Simulation summary

crystal, space group, system, functional, reaction energy for release of solid Mn (RPA) [eV per Mn atom]
Mn2RhPt, I4/mmm, reaction: release_Mn, the RPA on a reaction (on r2SCAN's orbitals), 0.75
antiperovskite Mn3PtN, Pm-3m, -, the RPA on a reaction (on r2SCAN's orbitals), 0.31